Simulation summary

Compound, System, Functional, Remark, "Core-level C 1s binding-energy shift (relative to C bonded to O and Co in gaseous CCTBA, a mean over 6 such atoms) [eV]"
"hydroxylated α-cristobalite SiO2(101) (single silanols, 4.9 OH/nm²)", "C atom (in a molecule with no bond to the surface; bonded to O and Co; one of 6 alike) of intact adsorbed dicobalt hexacarbonyl tert-butylacetylene, adsorbed at an areal density of 0.61/nm²", HSE06 ΔSCF on r2SCAN+rVV10 geometries, "not checked against measurements; less sure, as electrons probably drifted into a level that the hole pulls down", -0.36